[DFT (r2SCAN)] La-substituted Ti site in an a-HfO2 stack with TiN(001) electrodes on both sides and 5.2 more O per square nanometre, 1.2 Å from the outermost electrode layer at interface 1, site with 5 N + 1 O nearest neighbours, areal density 8.6×10¹³ cm⁻² (remark: one site in one model; includes a wider rearrangement of the stack; not checked against measurements): ΔE_form (Fermi level of the electrode, dhcp La and hcp Ti reference phases) = -0.25 eV
[hybrid DFT (HSE06)] oxygen vacancy in a stack of (010)-oriented monoclinic HfO2 between two Mo(110) electrodes, 9.2 angstrom from the electrode's outer atomic plane at interface no. 1, inside monoclinic HfO2, bonding partners 4 Hf, 9.4×10¹³ per square centimetre (remark: one site in one model; not checked against measurements): defect formation energy, E_F set by the metal electrode, μ from the total energy of the O2 molecule = 6.47 eV, energy change on transferring O from this site to an interstitial site within the gate metal (negative if favorable) = 5.99 eV, energy change on moving this site's O atom to the closer interface (negative if energetically favorable) = 2.05 eV